crystal, space group, method, remark, B0 [GPa], measured
orthorhombic Li₂CuAuO₂, "Fmmm, no. 69", SevenNet-0 (machine-learned potential), -, 67, -
orthorhombic Ta₂O₅, "Pbam, no. 55", MACE-MPA-0 (machine-learned potential), doubtful: it relaxed to a cell whose proportions differ from the given one's by over 8%, 41, -
tetragonal CdAs₂, "I4₁22, no. 98", PBEsol, -, 45, -
tetragonal GeSi₂C₂Sn, "I4̄m2, no. 119", PET-OMAD-S (machine-learned potential), -, 125, -
CoAg, P-6m2, RPBE, -, 111, -
triclinic Te₄Se₅, "P1, no. 1", SevenNet-l3i5+D3(BJ) (machine-learned potential), -, 26, -
rhombohedral CaPbTe₂, "R3̄m, no. 166", PET-OMat-S (machine-learned potential), -, 37, -
ilmenite-type LiNbO₃, "R3̄, no. 148", PBEsol, -, 88, "LiNbO3 (R3c): bulk modulus 115.4 GPa (single crystal, 298 K, constant E, Reuss value from measured single-crystal elastic constants)"
rhombohedral Pb₄SnSe₄Te, "R3m, no. 160", MACE-MPA-0 (machine-learned potential), -, 41, -
hexagonal MoO₃, "P6/mmm, no. 191", PET-MAD-S 1.6 (machine-learned potential), -, 163, -
monoclinic ordered NbAs₀.₂₅P₀.₇₅, "C2, no. 5", MACE-MPA-0 (machine-learned potential), -, 203, -
trigonal ordered GaTe₀.₅Se₀.₅, "P3m1, no. 156", PBE+D3(BJ), -, 29, -